Crystal; Symmetry; Method; Remark; Magnetic moment [μB/atom]
BCSc; P63/mmc; r2SCAN; -; 0.0
O4PbSn; I-4m2; r2SCAN; -; 0.0
Sr2La2Cr3MoO12; C2/m; r2SCAN; the magnetic order is undecided; 0.1
Ta6AlSb; Pm-3; PBEsol; -; 0.0